According to HSE06, the Si_C defect near the SiO₂/4H-SiC(112̄0) interface after nitridation of the SiO₂ (5.3 Å into the 4H-SiC from interface 2, at a site bonded to 4 Si, Fermi level at the VBM of 4H-SiC, against Si and graphite) (remark: one site in one model; not checked against measurements) has an E_f (q = +2) of 4.11 eV, an E_f (q = +1) of 3.90 eV and an E_f (q = 0) of 4.15 eV.
At the r²SCAN+rVV10//rev-vdW-DF2 level, CH3CH2CH adsorbed on Al-terminated D023-ZrAl3(110) (remark: the same calculation in rev-vdW-DF2 missed its lab check) shows a formation energy ΔEf with respect to gaseous CH₄ and H₂ of 1.91 eV.
At the RPBE//rev-vdW-DF2 level, SiH₃ on O-precovered Ru(101̄5) (8.9 O/nm²) (1.35 nm² cell) (remark: the same calculation in rev-vdW-DF2 missed its lab check on clean surfaces; the layer rearranges into a higher form than its reference, and a lower one may exist; the search may have missed a lower arrangement of the layer) shows a formation energy ΔEf with respect to gaseous SiH₄ and H₂ of -0.93 eV.
At the r2SCAN level, a germanium vacancy close to the Ge(001)/HfO₂ interface (3.2 Å into the Ge from interface 1, the upper (001) face of Ge against HfO2, at a site bonded to 4 Ge, Fermi level at the VBM of Ge, against Ge) (remark: one site in one model; includes a wider rearrangement of the stack; an unsure charge correction; not checked against measurements) shows an E_f (q = +4) of 0.77 eV, an E_f (q = +3) of 0.48 eV, an E_f (q = +2) of 0.34 eV and an E_f (q = +1) of 0.76 eV.
According to HSE06, Al on Hf's site near the interface of amorphous HfO2 on amorphous Al2O3 (2.2 Å into the amorphous HfO2 from interface 2, at a site bonded to 6 O, Fermi level at the VBM of amorphous HfO2, against fcc Al and hcp Hf) (remark: one site in one model; not converged with the cell's size; a hybrid's energy for a metal is a doubtful reference; not checked against measurements) has an E_f (q = +1) of 2.39 eV, an E_f (q = 0) of 4.13 eV and an E_f (q = -1) of 5.48 eV.
According to RPBE//rev-vdW-DF2, adsorbed B atom on Rh(100) (remark: the same calculation in rev-vdW-DF2 missed its lab check) has a formation energy ΔEf with respect to gaseous BH₃ and H₂ of -2.02 eV.
At the DD-PBE0 level, O interstitial in amorphous In-Ga-O (In:Ga = 3:1) (at a site where it rests at charge 0 as a peroxide ion, with O bonded to In at 2.11 Å, In at 2.13 Å, and O bonded to In at 2.12 Å, Ga at 2.14 Å, Fermi level at the conduction band minimum, against ½O2) (remark: a learned potential made the glass; not checked against measurements, and a related check on crystals missed; a single hole may be bound too weakly; one site in one model; includes a lasting rearrangement of the glass) shows an E_f (q = -1) of 0.17 eV.
According to r²SCAN+rVV10//rev-vdW-DF2, Ta(CH₃O)₄(NH₂)/ε-TaN(101̄1) (N-terminated surface) (remark: the same calculation in rev-vdW-DF2 missed its lab check; a bond is so stretched that an adsorbate may be little more than its pieces; some starts fell apart, so it may be short-lived) has a ΔE_form, energy zero set by solid Ta and CH₄, H₂O, NH₃ and H₂ gases of -3.65 eV.
According to HSE06 (relaxed in HSE06), Cl on O's site in amorphous Ga-Zn oxide (Ga:Zn = 1:5) (at an O site originally bonded to Zn at 1.82 Å, Zn at 2.05 Å, Zn at 2.12 Å, Zn at 2.18 Å, Fermi level at the conduction band minimum, against ½Cl2 and ½O2) (remark: a learned potential made the glass; not checked against measurements; one site in one model; includes a lasting rearrangement of the glass) has an E_f (q = +1) of 0.41 eV.
According to HISS, a-In-Ga-Zn-O (In:Ga:Zn = 2:1:2) containing an O_i defect (at a site where it rests at charge 0 as a peroxide ion, with O bonded to Ga at 1.88 Å, In at 2.24 Å, and O bonded to In at 2.19 Å, In at 2.24 Å, Fermi level at the conduction band minimum, against ½O2) (remark: a learned potential made the glass; not checked against measurements, and a related check on crystals missed; one site in one model) has an E_f (q = 0) of 0.79 eV.
According to r²SCAN+rVV10//rev-vdW-DF2, SiH₂Cl adsorbed on Si-terminated TaSi₂(101̄2) precovered with 6.5 I per nm² (1.53 nm² cell) (remark: the same calculation in rev-vdW-DF2 missed its lab check on clean surfaces; an adsorbed state may be short-lived; the search may have missed a lower arrangement of the layer) has a formation energy (gas-phase references: SiH₄, HCl, H₂) of -0.04 eV and an adsorption energy penalty vs. the clean surface (positive = weaker binding) of 1.83 eV.
At the r2SCAN level, arsenic vacancy near the HfO₂/GaAs(110) interface (0.9 Å into the GaAs from interface 1, the upper (110) face of GaAs against HfO2, at a site bonded to 3 Ga + 1 Hf, Fermi level at the VBM of GaAs, against grey As) (remark: one site in one model; the defect moves or rebonds away from this site; includes a wider rearrangement of the stack; not converged with the cell's size; not checked against measurements) shows an E_f (q = -2) of 3.33 eV and an E_f (q = -3) of 4.02 eV.
According to HISS, an O vacancy near the interface of HfO₂/SiO₂ on the Si(001) substrate (0.9 Å into the amorphous HfO2 from interface 3, the second interface of SiO2 with HfO2, at a site bonded to 2 Hf + 1 Si, Fermi level at the VBM of Si, against O2 molecules) (remark: one site in one model; not checked against measurements) has an E_f (q = +1) of 6.51 eV and an E_f (q = 0) of 6.47 eV.
According to r²SCAN+rVV10//rev-vdW-DF2, Hf(CH3O) adsorbed on Hf/N-terminated HfN(100) (remark: the same calculation in rev-vdW-DF2 missed its lab check) has a formation energy relative to Hf(s), CH₄(g), H₂O(g) and H₂(g) of 0.61 eV.
According to HISS, nitrogen vacancy near the Al₂SiO₅/GaN(0001) interface (6.1 Å into the GaN from interface 2, the N face, (000-1), of GaN against Al2SiO5, at a site bonded to 4 Ga, Fermi level at the VBM of GaN, against N2 molecules) (remark: one site in one model; not converged with the cell's size; an unsure charge correction; not checked against measurements) has an E_f (q = +3) of -2.04 eV.
According to HISS, interstitial hydrogen near the interface of an Al₂O₃ layer on In-terminated InAs(001) (4.5 Å into the amorphous Al2O3 from interface 2, the lower cation-terminated (001) face of InAs against Al2O3, bonded to 1 O at charge +1, bonded to 2 Al at charge -1, Fermi level at the VBM of InAs, against H2 molecules) (remark: one site in one model; its depth differs with its charge; not checked against measurements) has an E_f (q = -1) of 2.61 eV.
At the r²SCAN+rVV10//rev-vdW-DF2 level, the SiH₂CH₃ adsorbate on the silicon-terminated (111) face of C54-structured TiSi₂ already covered by 8.8 additional silicon atoms per square nanometer (1.36 nm² cell) (remark: the same calculation in rev-vdW-DF2 missed its lab check on clean surfaces) shows a formation energy (gas-phase references: CH₄, SiH₄, H₂) of -0.50 eV and an adsorption energy penalty vs. the clean surface (positive = weaker binding) of -0.20 eV.
At the HSE06 level, V_O in low-density a-InGaZnO₄ (4.75 g/cm³) (mean over 6 sites with 2 In + 1 Ga around the O site, Fermi level at the conduction band minimum, against ½O2) (remark: a learned potential made the glass; not checked against measurements) shows an E_f (q = +2) of 4.25 eV.
According to r2SCAN, nitrogen on the oxygen site near the interface of SiO₂ on polar-face GaN (0.7 Å into the amorphous SiO2 from interface 1, the Ga face, (0001), of GaN against SiO2, at a site bonded to 2 Ga + 1 Si, Fermi level at the VBM of GaN, against N2 molecules and O2 molecules) (remark: one site in one model; not checked against measurements) has an E_f (q = +1) of 4.23 eV, an E_f (q = 0) of 4.34 eV and an E_f (q = -1) of 5.76 eV.
At the r2SCAN level, magnesium substituting for hafnium near the interface of amorphous HfO₂ on amorphous SiO₂ (0.2 Å into the amorphous SiO2 from interface 2, at a site bonded to 7 O, Fermi level at the VBM of amorphous HfO2, against hcp Mg and hcp Hf) (remark: one site in one model; not checked against measurements) shows an E_f (q = -1) of 6.96 eV.
According to r2SCAN, an H atom in an interstitial position near the boundary between orthorhombic Hf₀.₅Zr₀.₅O₂(100) and amorphous Al₂O₃ (6.4 Å into the orthorhombic Hf0.5Zr0.5O2 from interface 1, bonded to 1 O at charge +1, bonded to 1 Hf + 2 Zr at charge -1, Fermi level at the VBM of orthorhombic Hf0.5Zr0.5O2, against H2 molecules) (remark: one site in one model; the H stays a proton, with its electrons on the stack's own atoms; not checked against measurements) has an E_f (q = 0) of 2.48 eV.
According to RPBE//rev-vdW-DF2, SiH₃SiH₂ on I-precovered Mo(110) (5.3 I/nm²) (1.12 nm² cell) (remark: the same calculation in rev-vdW-DF2 missed its lab check on clean surfaces; the layer rearranges into a higher form than its reference, and a lower one may exist; an adsorbate has partly split; an adsorbed state may be short-lived) has a formation energy ΔEf with respect to gaseous SiH₄ and H₂ of -0.25 eV and an adsorption energy penalty vs. the clean surface (positive = weaker binding) of 1.34 eV.
According to optB88-vdW//rev-vdW-DF2, HCOO on Cl-precovered Ir(111) (7.8 Cl/nm²) (1.03 nm² cell) (remark: the same calculation in rev-vdW-DF2 missed its lab check on clean surfaces; the search may have missed a lower arrangement of the layer) has a formation energy (gas-phase references: H₂O, CH₄, H₂) of 1.81 eV and an adsorption energy penalty vs. the clean surface (positive = weaker binding) of 0.82 eV.
According to rev-vdW-DF2, SiHI₂ adsorbed on Co/Si-terminated CoSi(100) precovered with 1.9 ethylcyclopentadienyl groups per square nanometre (1.56 nm² cell) (remark: this method missed its lab check on clean surfaces) has a formation energy (gas-phase references: HI, SiH₄, H₂) of -3.47 eV.
At the rev-vdW-DF2 level, CH₃NCH on the Al/Ru-terminated (110) surface of RuAl (remark: this method missed its lab check) shows a formation energy (gas-phase references: CH₄, NH₃, H₂) of 1.28 eV.
At the HSE06 level, interstitial O near SiO₂ on Si-strained Si₀.₇₅Ge₀.₂₅(001) (2.5 Å into the Si0.75Ge0.25 from interface 1, bonded to 2 Si at charge 0, Fermi level at the VBM of Si0.75Ge0.25, against O2 molecules) (remark: one site in one model; not converged with the cell's size; not checked against measurements) shows an E_f (q = 0) of -3.14 eV.
At the r2SCAN level, nitrogen substituting for oxygen near the interface of amorphous Al₂O₃ on amorphous In₃GaZn₂O₈ (0.1 Å into the amorphous In3GaZn2O8 from interface 1, at a site bonded to 1 Al + 1 Ga + 1 In, Fermi level at the VBM of amorphous In3GaZn2O8, against N2 molecules and O2 molecules) (remark: one site in one model; includes a wider rearrangement of the stack; not converged with the cell's size; an unsure charge correction; its depth differs with its charge; not checked against measurements) shows an E_f (q = +4) of 0.19 eV.
At the optB88-vdW//rev-vdW-DF2 level, Al(CH3)2 adsorbed on Al-terminated θ-CuAl2(001) precovered with 2.2 Me-amd per nm² (1.83 nm² cell, Me-amd: N,N'-dimethylacetamidinate) (remark: the same calculation in rev-vdW-DF2 missed its lab check on clean surfaces; the layer has a lower arrangement that the search missed) shows a formation energy relative to Al(s), CH₄(g) and H₂(g) of 0.20 eV.
According to HSE06, Si on Hf's site near the interface of HfO2 on Si(001) (3.1 Å into the amorphous HfO2 from interface 1, the upper (001) face of Si against HfO2, at a site bonded to 6 O, Fermi level at the VBM of Si, against Si and hcp Hf) (remark: one site in one model; a hybrid's energy for a metal is a doubtful reference; not checked against measurements) has an E_f (q = 0) of 2.75 eV.
According to HSE06, substitutional F at the O site in a-InGaZnO with In:Ga:Zn = 10:1:1 (at an O site originally bonded to Zn at 2.03 Å, In at 2.13 Å, In at 2.16 Å, In at 2.37 Å, Fermi level at the conduction band minimum, against ½F2 and ½O2) (remark: a learned potential made the glass; not checked against measurements; one site in one model; includes a lasting rearrangement of the glass) has an E_f (q = +1) of -1.48 eV.
At the HSE06 (relaxed in HSE06) level, interstitial F in amorphous In-Ga-Zn oxide (In:Ga:Zn = 3:1:1) (at a site where it rests at charge -1 as a fluoride ion, with F bonded to In at 2.11 Å, In at 2.24 Å, Fermi level at the conduction band minimum, against ½F2) (remark: a learned potential made the glass; not checked against measurements; one site in one model) shows an E_f (q = -1) of -2.93 eV.
According to HSE06, an As vacancy near the interface of pseudomorphic In₀.₅Ga₀.₅As on InP(001) (3.7 Å into the In0.5Ga0.5As from interface 1, at a site bonded to 2 Ga + 2 In, Fermi level at the VBM of In0.5Ga0.5As, against grey As) (remark: one site in one model; not converged with the cell's size; not checked against measurements) has an E_f (q = -1) of 3.61 eV.